Computed values

Calculations on HfNb2N (hafnium niobium nitride) in P4/nmm, #129 with r2SCAN yield a room-temperature resistivity of 39.5 μΩ cm. With vdW-DF-cx, we obtain for Mo3S8Te in R-3m, #166 (remark: doubtful: it includes the strain energy of another functional's geometry) an excess enthalpy over a mechanical mixture of R-3m TeS2 and R-3m MoS2 of 196.9 meV per atom. With PBEsol, we obtain for LaScO3 (lanthanum scandium oxide) in P-6m2, #187 a θ_D from the mean sound velocity of 377.2 K. Calculations on the Y-Ag-Zn compound YAgZn2 in Fm-3m, #225 with PBEsol yield a Poisson's ratio (Voigt–Reuss–Hill average) of 0.338, a v_L (polycrystal) of 4.114 km s⁻¹, a transverse elastic wave velocity in the polycrystal of 2.034 km s⁻¹ and a θ_D from the mean sound velocity of 260.6 K.